First-principles data

With r²SCAN on HSE06 geometries, we obtain for a substitutional oxygen atom paired with a substitutional tin atom in C (Fd3̄m, No. 227) (charge +1, spin 1/2, about Cs symmetry, nucleus: C with 4 C at 1.53 to 1.54 Å, 3.7 Å from the atom with the most spin, mean of 2 alike) (remark: in a test radical the isotropic part was over 25% off the all-electron value) a ¹³C Fermi contact term a of 12.2 MHz and a ¹³C anisotropic hyperfine parameter b (A∥ = a + 2b) of 1.67 MHz.

With optB88-vdW//rev-vdW-DF2, we obtain for loss of PF₃ from adsorbed RuH₂(PF₃)₄, giving RuH₂(PF₃)₃* and PF₃*, on Al-terminated RuAl(100) already carrying 4.3 C₂H₅ per nm² (cell cross-section 1.61 nm^2) (remark: the same calculation in rev-vdW-DF2 missed its lab check on clean surfaces' barriers; the barrier may be too high, as the path starts above the reactants' lowest state; the clean surface's value is doubtful) a ΔΔE_TS (covered − clean, each vs. gas phase) of 1.68 eV.

With HSE06-D3(BJ)//r²SCAN+rVV10, we obtain for the ligand transfer F* + SiBr4 → Br* + SiFBr3, which hands Br to a top Al atom (originally bonded to 3 O and 3 F) on F-terminated α-Al₂O₃(0001) (15.3 F/nm²) (1.37 nm^2 surface supercell) (remark: not checked against measurements) an adsorption energy before reaction (negative if bound) of -0.55 eV and an E_rxn for the most stable form of the surface found, isolated reactants to isolated products of 0.76 eV.

Calculations on zirconium-doped GaAs (F-43m) with a dopant concentration of 3.4×10²⁰ atoms/cm³ (1.56% of the gallium replaced) (periodically doped with neutral impurities, r2SCAN cell parameters from before doping, excluding SOC) with DFT (r2SCAN) (remark: not checked against measurements; dopant states pin the Fermi level, so the carrier count is an estimate) yield a L-valley offset from the conduction band edge in the undoped material of 0.410 eV and a change in L-valley energy upon doping, measured from the conduction band edge of -0.011 eV.

With r²SCAN+rVV10, we obtain for the band of the antisymmetric N-C stretch of CH3 bonded to N (3 modes per cell) at the reacting site after the step O-H* + Hf(NMe2)4 → O-Hf(NMe2)3* + HNMe2 on Si0.5Ge0.5(100), with OH on each dimer's Si and H on its Ge, on alternate sides of the row (1.2 nm² cell) (remark: one random arrangement of the alloy; the product may have lower forms) a position of the band's lowest-lying mode in the harmonic approximation of 1181 cm-1 and a position of the band's highest-lying mode in the harmonic approximation of 1186 cm-1.

Calculations on iron incorporated on the hafnium sublattice in ordered Hf₀.₅Zr₀.₅O₂ (Pc, No. 7) (N↑ − N↓ equivalent to 4 μB at q = +2 and 5 μB at q = +1, higher-lying local minimum at q = +2) with DD-r²SCAN (remark: the same atoms are lower as another defect; may be a broken-symmetry spin state; the spin is unsure) yield a ΔQ (+2/+1) of 3.28 amu^½ Å and a maximum displacement of any atom between the q = +2 and q = +1 geometries of 0.16 Å.

Calculations on a tin monovacancy in rutile SnO₂ (overall spin moment 2 μB when the defect charge is -2, 1 μB when it is -3) with DFT (r2SCAN) (remark: one charge is never the lowest (negative U); such values missed their lab check) yield a relaxation energy in charge state -2, from the equilibrium geometry of charge state -3 of 0.47 eV, a mean number of phonons emitted (Huang–Rhys factor) on relaxing in charge state -2 from the charge -3 geometry of 11, an effective harmonic phonon energy of the q = -2 potential energy curve in the -2/-3 configuration coordinate diagram of 24 meV, a relaxation energy in charge state -3, from the equilibrium geometry of charge state -2 of 0.79 eV, a mean number of phonons emitted (Huang–Rhys factor) on relaxing in charge state -3 from the charge -2 geometry of 20 and an effective harmonic phonon energy of the q = -3 potential energy curve in the -2/-3 configuration coordinate diagram of 30 meV.

Calculations on (Bi, Sc) co-substituted perovskite BaTiO₃ (1 Bi on Ba sites and 1 Sc on Ti sites per 8 formula units) (single SQS, zero stress, space group R3m) with r²SCAN+rVV10 (remark: not checked against measurements) yield an average Sc bond length of 2.085 Å, a shortest Sc–X bond (X = any bonded atom) of 2.034 Å, an effective number of nearest neighbors around Sc of 5.8, a maximum Sc displacement from the ideal position of 0.17 Å and a maximum O displacement from the ideal position of 0.16 Å.

With r²SCAN on HSE06 geometries, we obtain for O on N's site next to a vacancy of N in wurtzite GaN (P63mc) (charge +1, spin 1/2, about Cs symmetry, nucleus: O with 4 Ga at 1.97 to 2.10 Å, part of the defect, 2.1 Å from the atom with the most spin) a nuclear quadrupole coupling constant of ¹⁷O of 1.19 MHz and a Voronoi spin population of the atom of 0.071 electrons.

Calculations on rupture of the Si-O bond of SiF₂-O in cyclic SiF₂O(SiH₂O)₃ by H₃PO₄ in water, SiF₂O(SiH₂O)₃ serving as a cluster model of SiO₂ (extra explicit waters: 3, etchant: 1 M, mechanism: associative) with ωB97M-V/SMD//B3LYP-D4 (remark: this method missed its lab check; a structure keeps a stray imaginary mode) yield an electronic energy of TS2 (H transfer) relative to the separated reactants of -20.2 kJ/mol.

Calculations on V_O near the a-Al₂O₃/β-Ga₂O₃(2̄01) interface (1.1 Å from interface 1 on the β-Ga₂O₃ side, 3-fold Ga-coordinated site) with hybrid DFT (HSE06) (remark: one site in one model) yield a net spin moment, q = +2 of 0.00 Bohr magnetons and a shortest Ga-Ga distance across the vacancy in charge state +2 of 4.12 Å.

With PBEsol on HSE06 geometries, we obtain for Y on Ti's site next to Y on Ti's site in anatase TiO2 (I41/amd) (charge -1, spin 1/2, about C1 symmetry, nucleus: Y with 6 O at 2.10 to 2.28 Å, part of the defect, 4.64 Å from the atom with the most spin) (remark: the isotropic part lacks core polarization) an isotropic HFCC of ⁸⁹Y of 0.29 MHz and an anisotropic ⁸⁹Y hyperfine parameter b (A∥ = a + 2b) of -0.02 MHz.

With CCSD(T)//PBE0-D3(BJ), we obtain for the gas-phase reaction Cu(OMe) → Cu + OMe (remark: not checked against measurements; a large T1 diagnostic; the program warned about an electronic state) a reaction enthalpy for bond cleavage at 298 K of 258.5 kJ/mol.

With RPBE//rev-vdW-DF2, we obtain for the elementary step CH₃CH₂I* → CH₃CHI* + H* on PF₃-covered Ir(111) with 2.9 preadsorbed PF₃ per nm² (cell cross-section 1.03 nm^2) (remark: not checked against measurements; an adsorbed state may be short-lived) a Δ_rE for separately adsorbed species of 0.83 eV.

With r²SCAN with half a core hole, we obtain for an O atom (neighbours Ga at 1.84 Å (which has 4 O), In at 2.07 Å (5 O), In at 2.15 Å (5 O)) in amorphous InGaZnO4 of low density (5.53 g/cm³) (defect-free, quenched sample 6, 1 eV broadening, energy scale calibrated to ZnO's measured peak) (remark: such values missed their lab check; a learned potential made the glass) an onset energy of the oxygen K-edge NEXAFS spectrum at the 0.25 Mb level of 531.57 eV, an O K-edge absorption centroid position in the 528–548 eV window of 538.84 eV, a location of the 1st of 3 maxima in the O K-edge absorption cross-section of 536.2 eV, a photon energy of O K-edge absorption peak 2 of 3 of 538.8 eV and an oxygen K-edge NEXAFS peak position (3rd peak out of 3) of 547.1 eV.

Calculations on the reactant complex of the gas-phase ligand exchange RuHF4 + BH3 → RuH2F3 + BH2F (quartet) with PBE0-D3(BJ)//ωB97X-D3(BJ) (remark: not checked against measurements) yield an enthalpy relative to the separated reactants at 298 K of -45.9 kJ/mol.

With transition-state theory with Eckart tunneling on r²SCAN-D4//ωB97X-D3(BJ), we obtain for gas-phase Ni(dmap)2 + CH₃ ⟶ Ni(CH₃N(CH₂)CH₂CH(CH₃)O)(dmap) + CH₄ (dmap: 1-dimethylamino-2-propoxide) (remark: not checked against measurements; spin-contaminated) a log₁₀ of the rate coefficient in cm³ molecule⁻¹ s⁻¹ at 100 °C in the high-pressure limit of -16.1, a log₁₀ of the rate coefficient in cm³ molecule⁻¹ s⁻¹ at 200 °C in the high-pressure limit of -15.6, a log₁₀ of the rate coefficient in cm³ molecule⁻¹ s⁻¹ at 300 °C in the high-pressure limit of -15.2 and a log₁₀ of the rate coefficient in cm³ molecule⁻¹ s⁻¹ at 400 °C in the high-pressure limit of -14.8.

Calculations on an O atom (bonded to 1 In, 1 Ga and 2 Zn; 3.52 Å from the defect) at an O vacancy holding two H (charge +2; as one H on metal and a hydroxyl; the missing O was bonded to 4 Zn; nearest metals Zn at 1.9 Å, Zn at 1.9 Å, Zn at 2.0 Å, Zn at 2.0 Å and Ga at 3.6 Å) in amorphous InGaZnO_x (In/Ga/Zn molar ratio 5/1/6) with DFT (r2SCAN) (remark: such values missed their lab check; a learned potential made the glass) yield a ¹⁷O quadrupole coupling constant (C_Q) of 2.82 MHz and an asymmetry parameter η of the electric field gradient tensor of 0.81.

Calculations on one impact of a neutral 25 eV Ne atom on (100)-oriented silicon with 13.5 × 10¹⁴ fluorine atoms/cm² added to its bare p(2×2) asymmetric-dimer surface (perpendicular incidence, aimed 0.1 Å off the highest Si atom, path 1.30 Å from F (0.8 Å above the top) and 1.50 Å from F (0.6 Å above the top), substrate at 0 K, depths from the host's highest atom, positive downward, negative above) with r²SCAN molecular dynamics (remark: one trajectory, not a mean) yield a slab kinetic energy at 0.8 fs of 0.00 eV, a slab kinetic energy at 5 fs of 0.00 eV, a slab kinetic energy at 9.3 fs of 0.05 eV, a slab kinetic energy at 14.1 fs of 1.51 eV, a slab kinetic energy at 17.6 fs of 6.89 eV and a slab kinetic energy at 24.9 fs of 11.92 eV.

With optB88-vdW on rev-vdW-DF2 geometries, we obtain for an ordered monolayer of the alkyne C14H26 (R-C≡CH → RCC* + ½ H2, R = dodecyl) on bare Ni(111) (4.81 molecules per nm², 1 per cell) (remark: not checked against measurements; uncertain by about 0.2 μB) a change in spin moment of the ferromagnetic slab upon adsorption of -1.5 μB per molecule.

With hybrid DFT (HSE06), we obtain for the ruthenium interstitial in 4H-SiC (P6₃mc, No. 186) (4H polytype, charge +1, spin 1/2, about Cs symmetry, nucleus: C with 4 Si at 1.84 to 2.02 Å and 1 Ru at 2.21 Å, 2.21 Å from the atom with the most spin) a principal ¹³C hyperfine coupling constant of smallest magnitude of 12.5 MHz, an A(¹³C) principal value (second largest in magnitude) of 13.4 MHz, a largest-magnitude principal value of the ¹³C hyperfine tensor of 22.2 MHz and a core-polarization correction to the ¹³C Fermi-contact hyperfine coupling of -1.07 MHz.

Calculations on an O atom (bonded to 4 Zn; 3.71 Å from the defect) at interstitial H (charge -1; as a hydroxyl; nearest metals Zn at 2.3 Å, Zn at 2.3 Å, Zn at 2.5 Å, Zn at 2.5 Å and In at 2.6 Å) in amorphous indium-zinc oxide (1:5 In:Zn) with HSE06 on r²SCAN geometries (remark: such values missed their lab check; a learned potential made the glass; it may ionize in a larger cell; metals trap two of the electrons, and in HSE06 such forms are almost never as stable as charge +1) yield a ¹⁷O quadrupole coupling constant (C_Q) of 1.74 MHz.

With hybrid DFT (HSE06), we obtain for antimony incorporated on the magnesium sublattice in ordered Mg₀.₅Zn₀.₅Se (P4̄m2, No. 115) (ordered compound, μ_i set to the pure elements) (remark: not checked against measurements) a defect formation energy ΔH_D,q (q = -1, E_F = E_V) of 7.16 eV.

Calculations on the etch step (*Ge)GeHCl2 → *GeH + GeCl2(g) (GeCl2 leaving) on Ge(111), with one H on each top Ge atom (1.25 nm² cell) with rev-vdW-DF2//r²SCAN+rVV10 (remark: r2SCAN+rVV10 missed its lab check on barriers) yield an energy barrier of 1.44 eV.